{"formula": "Ti2ZnO", "sg": "P63/mmc", "xc": "r2SCAN+rVV10", "K_0 [GPa]": 160}